HSE12s run on UCu2As2 [P-3m1, #164] finished: calculated Eg = 0.00 eV
sX-LDA run on NaTe [Pbam] finished: calculated Eg = 0.41 eV
GGA-PBEsol run on CaAg2SnS4 [I-42m, #121], (100)-oriented surface, 6.1 Å thick film finished: calculated Eg = 1.42 eV
r²SCAN run on SrWF6 [C2, #5] finished: calculated Eg = 0.00 eV
r²SCAN run on TiTaW2 [F-43m, #216], (110)-oriented surface, 11.2 Å thick film finished: calculated Eg = 0.00 eV
HSE06 run on HfPd5In4 [P4/mmm, #123], (110)-oriented surface, 9.4 Å thick film finished: calculated Eg = 0.00 eV
HISS run on CN, slab model of the (010) surface, ~11 Å thick, outermost C replaced by Ge finished: calculated Eg = 0.00 eV
HSE06 run on InGaSe2 [P-1, #2] finished: calculated Eg = 0.50 eV